Computed values

Task: estimate the DFT (r2SCAN) result for γ-TiAl (P4/mmm) (+0.5% uniaxial strain along [001]).
Answer: mean transverse strain -0.151 %

Task: estimate the DFT (r2SCAN) result for tetragonal MgScTi₄Ni₆ (I4/mmm) (-0.8% [110] uniaxial strain).
Answer: mean transverse strain 0.305 %

Task: estimate the DFT (r2SCAN) result for AlB2-type TaB2 (P6/mmm) (+2.4% uniaxial strain along [11-20]).
Answer: mean transverse strain -0.613 %

Q: What does DFT (PBEsol) give for hexagonal MnB₂ (P6/mmm) (+1.2% [0001] uniaxial strain)?
A: The mean transverse strain is -0.226 %.

Task: estimate the hybrid DFT (HSE06) result for tetragonal CaTiO₃ (I4/mcm) (+0.75% [110] uniaxial strain).
Answer: mean transverse strain -0.148 %

Task: estimate the DFT (PBEsol) result for tetragonal DyPtSb (I4̄m2) (-1% [001] uniaxial strain).
Answer: mean transverse strain 0.294 %

Task: estimate the DFT (PBEsol) result for tetragonal EuHCl (P4/nmm) (+0.5% [110] uniaxial strain).
Answer: mean transverse strain -0.137 %

Task: estimate the DFT (r2SCAN) result for tetragonal PtInSi (P4/nmm) (+1.5% [110] uniaxial strain).
Answer: mean transverse strain -0.610 %